Calculated properties

Compound & System & Theory & Remark & Quadrupole coupling C_Q of ¹⁷O [MHz] & Field-gradient asymmetry η \\
\hline
a-InGaZnO4 (low density, 5.24 g/cc) & O atom (bonded to 1 In and 2 Zn at 1.90 to 2.01 Å), sample 6, generated by quenching, no defect introduced & DFT-r2SCAN & such values missed their lab check; a learned potential made the glass & 5.76 & 0.65 \\